reaction Al(N(CH3)2)3I* → Al(N(CH3)2)2I* + N(CH3)2* on Al/Cu-terminated η2-CuAl(001) (axes b < c < a) by harmonic transition-state theory on r2SCAN+rVV10//rev-vdW-DF2 (remark: the same calculation in rev-vdW-DF2 missed its lab check on barriers; DFT didn't follow the whole path) => log10 of the forward rate constant in s⁻¹ at 200 °C 3.5, log10 of the forward rate constant in s⁻¹ at 300 °C 5.2, log10 of the forward rate constant in s⁻¹ at 400 °C 6.4, log10 of the reverse reaction rate per site in s⁻¹ at unit coverages and 300 °C 4.0
gas-phase reaction between RuO₄ and H₂S yielding the addition product RuO₃(OH)(SH) by ωB97M-V on a saddle from the learned potential OrbMol-v2 (remark: not checked against measurements; DFT didn't confirm this saddle) => singlet transition-state energy without ZPE relative to the free reactants 103.6 kJ mol⁻¹
N diffusing outward at the Si/Ti-terminated (131) surface of TiSi₂ in the C54 structure, axes a < b < c, the most weakly bound atom of an adsorbed layer of 9.5 N atoms/nm² (7 per cell), with the others left on the surface, from its most stable site 2.15 to 4.3 Å deep to that up to 2.15 Å deep by rev-vdW-DF2 (remark: not checked against measurements; the layer reconstructs the surface, and other reconstructions may be lower; not the effective barrier, as the route passes a lower minimum that would trap the atom) => transition-state energy relative to the initial state, excluding zero-point energy 0.13 eV
vapor-phase ligand metathesis of Mo(CH₂CHCH₂)₄ with BH₃ giving MoH(CH₂CHCH₂)₃ and BH₂CH₂CHCH₂ by r2SCAN-D4//ωB97X-D3(BJ) (remark: not checked against measurements) => enthalpy change from reactants to products at 298 K 10.2 kJ mol⁻¹